CdSnGe2O6 (C2/c), (010) surface, 10.0 Å film | BLYP | ionization energy 5.25 eV